Calculated properties

crystal	symmetry	system	functional	remark	result
La2Pt2Al	Immm	constrained to the La2Ni2Al lattice	DFT-r2SCAN	-	DOS within ~0.2 eV of E_F 0.606 states/eV per atom
Pt5S3Se5Te2	P3m1	-	HSE06+D3(BJ)	doubtful: it relaxed to a cell whose proportions differ from the given one's by over 8%	calculated E_g 0.0 eV
tantalum disulfide (TaS2)	R-3m	(0001) plane strained biaxially by -2.4%	r2SCAN+D3(BJ)	-	DOS within ~0.2 eV of E_F 0.436 states/eV per atom; mean Fermi speed 5.836 10⁵ m/s; elastic strain energy 15.43 meV per atom; average in-plane stress (tensile positive) -5.464 GPa
Mo2Pt3Ni	P-6m2	-	DFT-HSE06	-	volume per atom 14 Å^3/atom